Simulation summary

We ran HSEsol on Ti5MoSe8 (P-1) (close pair) (remark: doubtful: it includes the strain energy of another functional's geometry) and found that its interaction energy of the pair (negative for attraction) is 0.042 eV. When Si_Ga (site 1 of 2) in Cu₃Ga₄InO₈ (Pmm2) (1 in every 8 substituted) is calculated with PBEsol+D3(BJ), the calculated gap between filled and empty levels is 0.000 eV. We ran HSE on the (001) surface of Ba4In2O (I41/amd) (7.6 Å film) and found that its density of states within about 0.2 eV of the Fermi level is 0.865 states/eV per atom. When BaMo6Te6 (P-6) is calculated with TM, the calculated gap between filled and empty levels is 0.000 eV.